Calculated properties

ordered W0.5Mo0.5SSe in P3m1, no. 156, Te incorporated on the S sublattice (next to 3 Mo), 1 of 8 replaced by DFT-PBEsol (remark: doubtful: it includes the strain energy of another functional's geometry) -> ΔE_sub 1.32 eV
LiHg3 in P63/mmc, no. 194, Ag incorporated on the Li sublattice, +1.2% biaxial strain in the (0001) plane, 1/6 doping by AM05 (remark: doubtful: it includes the strain energy of another functional's geometry) -> ΔE_sub 0.95 eV
frankdicksonite (barium fluoride), Sr incorporated on the Ba sublattice, 1 of 8 replaced by DFT-r2SCAN -> ΔE_sub 0.01 eV
ordered Ta0.5Nb0.5N in Cmc21, no. 36, Hf incorporated on the Ta sublattice, 1 of 8 replaced by DFT-r2SCAN (remark: doubtful) -> ΔE_sub -0.22 eV
ordered In0.5Al0.5N in I-42d, no. 122, Hg incorporated on the Al sublattice, 1 of 10 replaced by DFT-PBE (remark: doubtful: it includes the strain energy of another functional's geometry) -> ΔE_sub 6.74 eV
ordered Ta0.5Nb0.5WSe4 in Pmm2, no. 25, Bi incorporated on the Se sublattice (site 3 of 4), 1 of 16 replaced by DFT (LDA) (remark: doubtful: it includes the strain energy of another functional's geometry) -> ΔE_sub 1.69 eV
ordered Cd0.6Hg0.4S0.6Se0.4 in R3m, no. 160, I incorporated on the S sublattice (next to 4 Cd), 1 of 12 replaced by DFT (LDA) (remark: doubtful: it includes the strain energy of another functional's geometry) -> ΔE_sub 0.64 eV
ordered Hf0.25Ti0.75 in P4/mmm, no. 123, Mo incorporated on the Hf sublattice, 1 of 8 replaced by DFT-r2SCAN -> ΔE_sub 0.21 eV
Al5P4As in R3m, S substituting for P (site 1 of 4), 1 in 12 by DFT-r2SCAN (remark: doubtful: it includes the strain energy of another functional's geometry) -> ΔE_sub 0.59 eV
CrTiN2 in P4/mmm, no. 123, Co incorporated on the Cr sublattice, 1 of 8 replaced by DFT-PBEsol -> ΔE_sub 1.36 eV
NbMoSe3Te in P3m1, no. 156, Fe incorporated on the Nb sublattice, 1 of 4 replaced by MACE-MPA-0 (machine-learned potential) (remark: doubtful: it includes the strain energy of another functional's geometry) -> ΔE_sub 1.66 eV
HfSn2S5Se in P3m1, no. 156, Cl incorporated on the Se sublattice, 1 of 4 replaced by DFT-PBE (remark: doubtful: it includes the strain energy of another functional's geometry) -> ΔE_sub -0.67 eV